Computed values

the C-for-Si substitution in the near-interface region of SiO2 on polar-oriented 4H-SiC (interface 1 (SiO2 on the silicon face, (0001), of 4H-SiC), 0.8 Å into the 4H-SiC) was studied in r2SCAN meta-GGA (remark: one site in one model; includes a wider rearrangement of the stack; the same calculation in HSE06 missed its lab check), where its ε(+2/0) − E_VBM, 4H-SiC equals 0.18 eV.